Ti2Al2BaO8 (space group C2/c, monoclinic) by r²SCAN -> density 3.29 g/cc, formation energy with respect to competing phases 63 meV/atom, cohesion energy 6.47 eV/atom
Hf4Se (space group I-42d, tetragonal) by r²SCAN -> density 12.44 g/cc, formation energy with respect to competing phases 87 meV/atom, cohesion energy 6.07 eV/atom, DOS at the Fermi level 0.28 per eV per atom
Tm4N3S (space group R-3m, rhombohedral) by HSE -> density 10.33 g/cc, formation energy with respect to competing phases 2 meV/atom
AlSrSiN3 (space group Pmc2_1, orthorhombic) by r²SCAN -> density 4.18 g/cc, formation energy with respect to competing phases 18 meV/atom, cohesion energy 5.52 eV/atom; vs experiment: AlSrSiN3 (orthorhombic, Cmc21): density = 4.145 g/cm³ (calculated from X-ray cell)